Calculated properties

When isolated Al atom on a suspended pristine 1H-WS₂ monolayer (at the saddle point for penetration through the sheet) is calculated with r2SCAN+rVV10, the distance from the sheet's mid-plane is 0.00 Å, the Bader partial charge of aluminum is 2.33 e, the Hirshfeld atomic spin moment, Al is 0.07 μ_B, the total spin magnetic moment is 1 μ_B, the closest Al–W distance is 2.27 Å and the closest Al–S distance is 2.35 Å.

When single Ca atom on unsupported 1H-phase MoS₂ monolayer with one Mo atom removed (at the saddle point for penetration through the sheet) is calculated with r2SCAN+rVV10, the distance from the sheet's mid-plane is 1.98 Å, the Bader partial charge of calcium is 1.49 e, the Hirshfeld atomic spin moment, Ca is 0.02 μ_B, the total spin magnetic moment is 2 μ_B, the closest Ca–S distance is 2.49 Å and the distortion energy of the sheet is 1.54 eV.

When one hafnium atom on an unsupported, defect-free monolayer of 1T-PtSe₂ (at the saddle point for penetration through the sheet) is calculated with r2SCAN+rVV10, the distance from the sheet's mid-plane is 0.00 Å, the Bader partial charge of hafnium is 1.98 e, the Hirshfeld atomic spin moment, Hf is 0.00 μ_B, the total spin magnetic moment is 0 μ_B, the closest Hf–Pt distance is 2.49 Å and the closest Hf–Se distance is 2.52 Å.

We ran r2SCAN+rVV10 on one Mo atom on free-standing monolayer 1H-WSe2 with two neighbouring empty Se columns (at the transition state for passing through) and found that its distance from the sheet's mid-plane is 0.57 Å, its Bader partial charge of molybdenum is 0.27 e, its Hirshfeld atomic spin moment, Mo is 0.00 μ_B, its total spin magnetic moment is 0 μ_B, its closest Mo–W distance is 2.35 Å and its closest Mo–Se distance is 2.69 Å.

We ran r2SCAN+rVV10 on single Ta atom on unsupported 1H-phase WS₂ monolayer with one W atom removed (at its landing site) (remark: this method missed its lab check) and found that its distance from the sheet's mid-plane is 0.00 Å.

We ran r2SCAN+rVV10 on one Au adatom on free-standing monolayer h-BN with a four-atom hole (one N and its three neighbours) whose 6 rim atoms each carry one H (at its landing site) (remark: this method missed its lab check) and found that its distance from the sheet's mid-plane is 2.23 Å.

We ran r2SCAN+rVV10 on one Cr atom on free-standing pristine monolayer 1T-PtSe2 (at its deepest site) and found that its distance from the sheet's mid-plane is 0.48 Å, its Bader partial charge of chromium is 1.23 e, its Hirshfeld atomic spin moment, Cr is 2.85 μ_B, its total spin magnetic moment is 2 μ_B, its closest Cr–Se distance is 2.39 Å and its closest Cr–Pt distance is 2.44 Å.

We ran r2SCAN+rVV10 on isolated Cu atom on a suspended pristine 1H-WS₂ monolayer (at the saddle point for penetration through the sheet) and found that its distance from the sheet's mid-plane is 0.00 Å, its Bader partial charge of copper is 0.24 e, its Hirshfeld atomic spin moment, Cu is 0.12 μ_B, its total spin magnetic moment is 1 μ_B, its closest Cu–W distance is 2.21 Å and its closest Cu–S distance is 2.38 Å.

When one Al atom on free-standing graphene with a hexavacancy (one ring removed) (at its landing site) is calculated with r2SCAN+rVV10 (remark: this method missed its lab check), the distance from the sheet's mid-plane is 0.00 Å.

We ran r2SCAN+rVV10 on one Ag atom on free-standing graphene with a trivacancy (at its deepest site) and found that its distance from the sheet's mid-plane is 0.04 Å, its Bader partial charge of silver is 0.64 e, its Hirshfeld atomic spin moment, Ag is 0.03 μ_B, its total spin magnetic moment is 1 μ_B and its closest Ag–C distance is 1.94 Å.

We ran r2SCAN+rVV10 on single calcium adatom on suspended monolayer InSe without defects (at the saddle point for penetration through the sheet) and found that its distance from the sheet's mid-plane is 0.00 Å, its Bader partial charge of calcium is 1.41 e, its Hirshfeld atomic spin moment, Ca is 0.00 μ_B, its total spin magnetic moment is 0 μ_B, its closest Ca–Se distance is 3.04 Å and its closest Ca–In distance is 3.07 Å.

When one S atom on free-standing graphene with a single C vacancy (at the transition state for passing through) is calculated with r2SCAN+rVV10, the distance from the midplane of the sheet is 0.06 Å, the AIM atomic charge q(S) is 0.52 e, the magnetic moment in the PAW sphere of S is 0.00 μB, the minimum interatomic distance d_min between guest sulfur and the sheet's carbon is 1.63 Å, the maximal single-atom displacement in the host sheet is 0.44 Å and the strain energy of the sheet is 1.49 eV.

When a single Ru adatom on free-standing pristine monolayer 1H-WSe₂ under 6% biaxial tensile strain (at its landing site) is calculated with r2SCAN+rVV10 (remark: this method missed its lab check), the distance from the sheet's mid-plane is 2.63 Å.

We ran rev-vdW-DF2 on one Ga atom on free-standing pristine monolayer 1H-TaS2 (where it lands) (remark: the same calculation in r2SCAN+rVV10 missed its lab check) and found that its distance from the sheet's mid-plane is 3.47 Å.

We ran r2SCAN+rVV10 on one Hf atom on free-standing graphene with a four-atom hole (one C and its three neighbours) whose 6 rim atoms each carry one H (at its deepest site) (remark: a lower state that displaces an atom of the sheet isn't counted) and found that its distance from the sheet's mid-plane is 0.03 Å, its Bader partial charge of hafnium is 1.54 e, its Hirshfeld atomic spin moment, Hf is 0.16 μ_B, its total spin magnetic moment is 0 μ_B, its closest Hf–H distance is 2.04 Å and its closest Hf–C distance is 2.18 Å.

When one Ta atom on free-standing monolayer h-BN with a single B vacancy whose 3 rim atoms are replaced by O (at the transition state for passing through) is calculated with r2SCAN+rVV10, the distance from the sheet's mid-plane is 1.18 Å, the Bader partial charge of tantalum is 1.17 e, the Hirshfeld atomic spin moment, Ta is 0.84 μ_B, the total spin magnetic moment is 1 μ_B, the closest Ta–O distance is 2.04 Å and the closest Ta–B distance is 2.20 Å.